{"compound": "(100) tetragonal Mo4Nb5 surface", "space_group": "I4/mmm, No. 139", "system": "14.4 Å thick film", "method": "HSE06 hybrid DFT", "calculated energy band gap [eV]": 0.0}
{"compound": "rhombohedral ordered W0.5Mo0.5Se2", "space_group": "R3m, No. 160", "system": "neutral missing Se atom (v_Se) (site 3 of 4), 24 atoms/cell", "method": "r²SCAN+rVV10", "mean outward relaxation of the nearest neighbours around the defect [Å]": -0.050, "greatest distance moved by any host atom [Å]": 0.052}
{"compound": "Sr4N2BrI", "space_group": "R-3m", "system": "neutral Sr interstitial, 32-atom cell, from the pure elements", "method": "DFT-LDA", "remark": "doubtful: it includes the strain energy of another functional's geometry", "E_form [eV]": 4.1}
{"compound": "LaBiO2Se", "space_group": "P21/m", "system": "(010) surface, 8.1 Å film", "method": "r2SCAN meta-GGA", "valence band maximum below the vacuum level [eV]": 4.4}
{"compound": "cubic BaF2", "system": "neutral interstitial H atom (H_i), Ba-rich limit, 24-atom supercell", "method": "r²SCAN+D4", "E_form [eV]": 2.2}
{"compound": "monoclinic ordered Hg0.25Zn0.75S", "space_group": "Pm, No. 6", "system": "P dopant on a S site (P_S) (site 3 of 4), substituted fraction x = 1/16", "method": "r2SCAN meta-GGA", "cell length a [Å]": 6.434, "b [Å]": 3.860, "c-axis lattice parameter [Å]": 6.773, "doped-site bond distance d_avg, averaged over the 4 nearest neighbours [Å]": 2.311, "per-atom volume change ΔV/V_0 [%]": -0.051}
{"compound": "monoclinic Ca5SrO6", "space_group": "C2/m, No. 12", "method": "HSE06+BSE", "refractive index at 589 nm including excitonic effects": 1.981}
{"compound": "zeta-Fe2N-type W2C", "system": "P dopant on a C site (P_C), 25% P substitution", "method": "DFT-LDA", "electronic density of states near the Fermi level (within about 0.4 eV) [states/eV per atom]": 0.515}
{"compound": "(100) orthorhombic Ag4Pd3 surface", "space_group": "Immm, No. 71", "system": "5.6 Å thick film", "method": "WC", "work function [eV]": 4.5}
{"compound": "Ge2Te3", "space_group": "R-3m", "system": "sheet, 1 layer", "method": "r2SCAN meta-GGA", "electronic density of states near the Fermi level (within about 0.2 eV) [states/eV per atom]": 0.554}
{"compound": "(110) cubic CoRuMgSi surface", "space_group": "F-43m, No. 216", "system": "6.2 Å thick film", "method": "HISS", "work function [eV]": 4.2}
{"compound": "rhombohedral Zr2B", "space_group": "R-3m, No. 166", "method": "r²SCAN+rVV10", "electronic density of states near the Fermi level (within about 0.4 eV) [states/eV per atom]": 0.607}